First-principles data

monoclinic HfO2 (space group P2_1/c), Si–N defect pair (Si(Hf)–N(i)), q = +2, S = 1/2, approximately C1 symmetry by r2SCAN on HSE06 geometries → N↑ − N↓ summed over all Hf atoms 0.03 electrons, N↑ − N↓ summed over all N atoms 0.57 electrons, N↑ − N↓ summed over all O atoms 0.40 electrons, N↑ − N↓ summed over all Si atoms 0.00 electrons